Simulation summary

hexagonal SiGe in P-6m2, No. 187, +1.5% biaxial strain in (10-10), no Poisson relaxation by Tersoff (force field) -> minimum optical phonon frequency ω_min at the Γ point (imaginary modes negative) 84.67 cm-1
zinc chloride, 2D sheet, in-plane εxx = εyy = +1.5% by DFT (LDA) -> minimum optical phonon frequency ω_min at the Γ point (imaginary modes negative) 131.1 cm-1
Al7PSb6 in I-4m2 by PET-MAD-S 1.6+D3(BJ) (machine-learned potential) -> minimum optical phonon frequency ω_min at the Γ point (imaginary modes negative) 43.07 cm-1
cubic VWMnGe in F-43m, No. 216 by SOGGA (remark: not the ground state; doubtful) -> minimum optical phonon frequency ω_min at the Γ point (imaginary modes negative) 169.8 cm-1
cubic Y3FeSn in Pm-3m, No. 221 by PET-OMat-S (machine-learned potential) -> minimum optical phonon frequency ω_min at the Γ point (imaginary modes negative) 60.53 cm-1
orthorhombic SnGe3Si6 in Imm2, No. 44 by MACE-MPA-0 (machine-learned potential) -> minimum optical phonon frequency ω_min at the Γ point (imaginary modes negative) 54.63 cm-1
orthorhombic Ni3Pd3Ga2 in Pmmm, No. 47 by DFT-PBEsol -> minimum optical phonon frequency ω_min at the Γ point (imaginary modes negative) 92.81 cm-1
monoclinic Zr4Cu in C2/m, No. 12 by PET-OMAD-S (machine-learned potential) -> minimum optical phonon frequency ω_min at the Γ point (imaginary modes negative) 72.45 cm-1
triclinic Cd2Ga2Sn3 in P-1, No. 2 by DFT-r2SCAN -> minimum optical phonon frequency ω_min at the Γ point (imaginary modes negative) 34.19 cm-1
orthorhombic MoNb2WSe8 in Pmm2, No. 25 by rVV10 -> minimum optical phonon frequency ω_min at the Γ point (imaginary modes negative) 19.37 cm-1
Co2In3 in P-3m1 by PET-OMat-S (machine-learned potential) -> minimum optical phonon frequency ω_min at the Γ point (imaginary modes negative) 107.0 cm-1
TaNi5Al4 in P4/mmm by MACE-MPA-0 (machine-learned potential) -> minimum optical phonon frequency ω_min at the Γ point (imaginary modes negative) 63.75 cm-1
orthorhombic TaAu2 in Immm, No. 71 by EAM (force field) (remark: doubtful: it relaxed to a cell whose proportions differ from the given one's by over 8%) -> minimum optical phonon frequency ω_min at the Γ point (imaginary modes negative) 40.65 cm-1
C2N2S3 in Pnma, on the lattice of C2N2Se3 by r2SCAN+D3(BJ) -> minimum optical phonon frequency ω_min at the Γ point (imaginary modes negative) 32.25 cm-1
rhombohedral CaBi2SiO6 in R3, No. 146 by SevenNet-l3i5 (machine-learned potential) -> minimum optical phonon frequency ω_min at the Γ point (imaginary modes negative) 78.49 cm-1
BaPbCl in R-3m by vdW-DF3-opt1 -> minimum optical phonon frequency ω_min at the Γ point (imaginary modes negative) 56.90 cm-1